Calculated properties

formula, space group, system, theory, remark, result, experiment
Li2BrI, I-42d, -, LDA, -, elastic Debye temperature 137.3 K, -
PdNiRh8Ti6, I4/mmm, -, PET-OMat-S (machine-learned potential), -, bulk modulus 184 GPa, -
AuTa4C3, P63/mmc, "indium on the gold site (InAu), 25% In doping", PBEsol, -, density of states within about 0.4 eV of the Fermi level 0.352 states/eV per atom, -
YSc2Sb3, I4/mmm, "(100) surface, 4.2 Å film", LDA, doubtful: it includes the strain energy of another functional's geometry, surface energy 1.1 J/m², -
Ga5Au2, C2/c, "(001) face, 9.8 Å thick layer", r2SCAN, -, work function 4.3 eV, -
ZnPt2Sc, P4/mmm, -, r2SCAN, -, lattice constant a 3.324 Å; lattice constant c 5.769 Å, -
Sn3LaBa4O12, Im-3m, "neutral barium vacancy defect (VBa), supercell of 40 atoms", vdW-DF, -, density of states within about 0.4 eV of the Fermi level 0.757 states/eV per atom, -
Mo2ZrHf3Ge4, Amm2, -, optB86b-vdW, -, density of states within about 0.4 eV of the Fermi level 0.355 states/eV per atom, -
W2CuYO8, P2/c, "lanthanum on the yttrium site (LaY), 1/4 substitution", HSE06, doubtful: the cell isn't fully relaxed, calculated widest gap near the Fermi level 2.435 eV; calculated gap between filled and empty levels 2.435 eV, -
Pd3K3Rb3SiC5, P3, well-separated dopants, PET-OMat-S (machine-learned potential), -, interaction energy of the pair (negative for attraction) -0.627 eV, -
NiAl, P3m1, "(11-20) surface, 5.4 Å film", PBEsol, -, mean distance to the nearest neighbour 2.352 Å; distance between the film's outermost nuclei 4.332 Å; shortest distance between two atoms 2.326 Å, -
AlAgZr, P63/mmc, "(11-20) face, 4.5 Å thick layer", MS0, doubtful: it includes the strain energy of another functional's geometry, surface energy 1.5 J/m², -
NaCaClBr2, Cmcm, "(100) surface, 8.2 Å film", HSEsol, -, calculated smallest direct gap 4.661 eV, -
Al3GaAs4, Pmm2, -, HSE06, -, calculated widest gap near the Fermi level 2.086 eV; calculated gap between filled and empty levels 2.086 eV, "Ga0.25Al0.75As (alloy, F-43m): band gap = 2.0 eV (300 K, indirect, Schottky barrier photoresponse)"
Sn3Te, P4/mmm, "antimony on the tin site (SbSn) (next to 4 Sn and 2 Te), 1/24 substitution", HSE06, -, substitution energy 0.1 eV, -
α-PbO2, Pbcn, "chromium on the lead site (CrPb), 1/8 substitution", HSE06, -, calculated widest gap near the Fermi level 0.487 eV; calculated gap between filled and empty levels 0.076 eV, "undoped PbO2 (β, P42/mnm): optical gap = 1.7 eV"
MoW2TaSe8, Cm, -, N12, -, density of states within about 0.4 eV of the Fermi level 0.290 states/eV per atom, -
CdO, -, "(10-10) surface slab, ~13 Å thick", HSE06, -, calculated smallest direct gap 1.286 eV, -
MoTaSe4, Pmma, "two-dimensional crystal, 3-layer", r²SCAN+D3(BJ), -, mean distance to the nearest neighbour 2.550 Å; height between the outermost atoms 16.19 Å; mean spacing of the layers 6.428 Å, -
GaInSSe2, R3m, -, vdW-DF2, -, formation energy -0.6 eV per atom, -
Sn3PdPt2La2Ca, Amm2, -, PET-OMat-S (machine-learned potential), -, shear modulus (Hill average) 36.52 GPa; Young's modulus (Hill average) 95.51 GPa; Poisson's ratio (Hill average) 0.307; longitudinal speed of sound in a polycrystal 3.799 km/s; transverse speed of sound in a polycrystal 2.003 km/s; elastic Debye temperature 232.0 K, -
W3NbTa2, Cmmm, "neutral niobium-on-tungsten antisite defect (NbW) (next to 2 Nb and 6 Ta), 36-atom cell, chemical potentials of the pure elements", PBEsol, -, formation energy 0.2 eV, -
SnGeSi2O8, P2/m, "neutral silicon vacancy defect (VSi), supercell of 48 atoms", PBEsol, "doubtful: the moment doesn't fit the electron count, so bands are partly filled on this k-mesh", calculated widest gap near the Fermi level 2.496 eV; calculated gap between filled and empty levels 0.000 eV, -
Zn2Cd2S3Se, R3m, "(11-20) face, 4.0 Å thick layer", HISS, -, ionization potential 6.9 eV, -